First-principles data

formula, space group, method, shear modulus [GPa], Young's modulus [GPa]
LiCa3Ni, Pnma, r2SCAN, 10, 26
Au4InSb3, P-6m2, r2SCAN+rVV10, 21, 59
Bi3ScS6, R-3, r2SCAN+rVV10, 16, 44
BaNdAl3O7, Cmm2, r2SCAN, 56, 145
ullmannite-type BiIrTe, -, r2SCAN, 75, 185
FeN, F-43m, r2SCAN, 61, 163
Hg3HfTe2Cl6, P2_1/c, r2SCAN+rVV10, 9, 23
SrZrP2, R-3m, r2SCAN, 55, 134